Q: What does transition-state theory on RPBE//r²SCAN+rVV10 give for the etch step (*O)2SiF2 + CF4(g) → (*O)SiF3 + *OCF3 (CF4 breaking the Si-O back bond; once the site has reacted with 1 HF) on F-terminated α-cristobalite SiO₂(101) (4.9 F nm⁻²) (cell area 1.63 nm²) (remark: r2SCAN+rVV10 missed its lab check on barriers)?
A: The base-10 logarithm of the reaction rate in s⁻¹ per unoccupied site, starting from the gaseous reactant at 1 Torr and 25 °C is -64.3, the base-10 logarithm of the reaction rate in s⁻¹ per unoccupied site, starting from the gaseous reactant at 1 Torr and 250 °C is -36.0 and the base-10 logarithm of the reaction rate in s⁻¹ per unoccupied site, starting from the gaseous reactant at 1 Torr and 600 °C is -20.8.